With r²SCAN+rVV10, we obtain for TlPaS3 (Pm-3m, cubic) an enthalpy of formation of -1.36 eV atom⁻¹.
With r²SCANh, we obtain for HfW2O8 (P2, monoclinic) an enthalpy of formation of -2.64 eV atom⁻¹.
With r²SCAN+rVV10, we obtain for LuHS2 (Cmc21) an enthalpy of formation of -1.51 eV atom⁻¹.
With PBE, we obtain for Ni2BeSi2 (P-3m1) an enthalpy of formation of -0.46 eV atom⁻¹.